TlSnSbBr6 (P312) by PBEsol (remark: doubtful) -> mean electron mass 0.50 electron masses